monoclinic Ga2O3, Cr_{Ga} center, octahedral Ga site, neutral, 3 unpaired electrons, averaged over directions | PBEsol (partly with r²SCAN force constants) + T-matrix and Boltzmann transport (remark: the same calculation in r2SCAN missed its lab check; leaves out scattering by the defect's spin or reorientation) | phononic thermal conductivity at 300 K with 1 × 10¹⁷ defects per cubic centimeter 17.0 W m-1 K-1 | lattice thermal conductivity at 300 K for a defect concentration of 1 × 10¹⁸ cm⁻³ 17.0 W m-1 K-1 | phonon contribution to the thermal conductivity at 300 K with 1 × 10¹⁹ defects per cm³ 16.9 W m-1 K-1 | lattice thermal conductivity κ_L (300 K, 1e20 defects/cm³) 16.5 W m-1 K-1 | 300 K lattice thermal conductivity at a defect density of 1E21 cm-3 14.1 W m-1 K-1
3C-SiC (space group F-43m), Hf on C's site, neutral, Hf relaxed off the site, like an interstitial beside a vacancy, 1e20 defects/cm³ | r²SCAN + T-matrix and Boltzmann transport (remark: this method missed its lab check; may not be converged in the phonon mesh) | LTC at 300 K with the defect modelled solely by its mass difference ΔM 169 W m-1 K-1 | κ_lat at 300 K with the defect modeled as a pure force-constant perturbation 203 W m-1 K-1
BN (space group F-43m), In on B's site, neutral, 1e20 defects/cm³ | PBEsol (partly with r²SCAN force constants) + T-matrix and Boltzmann transport (remark: the same calculation in r2SCAN missed its lab check; from a small supercell, whose images affect the defect strongly) | κ_L (300 K, boundary MFP 20 nm) 57.3 W m-1 K-1 | κ_L (300 K, boundary MFP 100 nm) 138 W m-1 K-1 | κ_L (300 K, boundary MFP 1000 nm) 226 W m-1 K-1
c-In2O3, Mo_{In} center, C2 site of the In sublattice, net charge +3, 1x10^20 defects per cm^3, ignoring scattering by free electrons and holes | HSE06 (partly with r²SCAN force constants) + T-matrix and Boltzmann transport (remark: the same calculation in r2SCAN missed its lab check on dopants that give free carriers; the defect's scattering is probably a little low) | κ_lat at 300 K with the defect modeled as a pure force-constant perturbation 10.2 W m-1 K-1